First-principles data

CdPb4SeTe4 (Imm2) was studied in SevenNet-l3i5 (machine-learned potential), where its formation enthalpy equals -0.43 eV/atom.
AuCu4Mg3Zn (Fmm2) was studied in PET-MAD-S 1.6 (machine-learned potential), where its formation enthalpy equals -0.13 eV/atom.
Within DFT-PBEsol, Cd2SiO4 (I4/mmm) is found to have a formation enthalpy of -1.68 eV/atom.
Within N12, YPo (P6_3/mmc) is found to have a formation enthalpy of -0.82 eV/atom.
Within DFT-PBEsol, Pt2CuZn (Fm-3m) is found to have a formation enthalpy of -0.36 eV/atom.
AgPdSn (F-43m) was studied in PET-OMat-S (machine-learned potential), where its formation enthalpy equals -0.21 eV/atom.
ordered Hf0.5Ti0.5VN2 (Pmm2) was studied in DFT (r2SCAN), where its formation enthalpy equals -1.56 eV/atom.
In2B2Al3Sb7 (R3m) was studied in DFT (r2SCAN), where its formation enthalpy equals 0.12 eV/atom.
Within DFT-PBEsol, Mn6O (P-31m) is found to have a formation enthalpy of -0.24 eV/atom.
Within RPA@r²SCAN, SrTaO2 (C2/m) is found to have a formation enthalpy of -1.98 eV/atom.
La4Ag2PbGa (R-3m) was studied in DFT (r2SCAN), where its formation enthalpy equals -0.51 eV/atom.
NiCo2CuSn4 (C2/m) was studied in DFT-PBEsol, where its formation enthalpy equals -0.13 eV/atom.
In the lab, Cr2N (P-31m) shows a formation enthalpy of -105.34 kJ/mol (298 K). hexagonal Cr2N was studied in r²SCAN+rVV10, where its formation enthalpy equals -0.31 eV/atom.
B3AlN2As2 (Pm) was studied in hybrid DFT (HSE06) (remark: doubtful: it includes the strain energy of another functional's geometry), where its formation enthalpy equals -0.28 eV/atom.
Within BEEF-vdW, Pd4In3Sn3 (P3m1) (remark: doubtful: it includes the strain energy of another functional's geometry) is found to have a formation enthalpy of -0.34 eV/atom.
Within hybrid DFT (HSE06), ordered In0.4Ga0.2Al0.4P (I-4m2) (remark: doubtful: it includes the strain energy of another functional's geometry) is found to have a formation enthalpy of -0.51 eV/atom.
PtPdSn4 (P4/mmm) was studied in SCAN (remark: doubtful: it includes the strain energy of another functional's geometry), where its formation enthalpy equals -0.44 eV/atom.
Within DFT (r2SCAN), CoPb2 (Fddd) (remark: doubtful: it includes the strain energy of another functional's geometry) is found to have a formation enthalpy of 0.34 eV/atom.
Mn3FeZn2Al2 (Fmmm) was studied in DFT (r2SCAN), where its formation enthalpy equals -0.18 eV/atom.
Within DFT (r2SCAN), TaCoAl (P-62m) is found to have a formation enthalpy of -0.33 eV/atom.
Within hybrid DFT (HSE06), ordered Cd0.5Hg0.25Zn0.25S (Cm) is found to have a formation enthalpy of -0.65 eV/atom.
Within optPBE-vdW, Sr2CuN2O8 (C2/m) (remark: doubtful: it includes the strain energy of another functional's geometry) is found to have a formation enthalpy of -1.25 eV/atom.
U2Co3Al (P6_3/mmc) was studied in DFT-PBEsol, where its formation enthalpy equals -0.31 eV/atom.
Mo6SnPb (Pm-3) was studied in hybrid DFT (HSE06) (remark: doubtful: it includes the strain energy of another functional's geometry), where its formation enthalpy equals 0.24 eV/atom.